DFT results

Task: estimate the DFT (r2SCAN) result for spinel ZnSc2S4.
Answer: volume 21 Å³/atom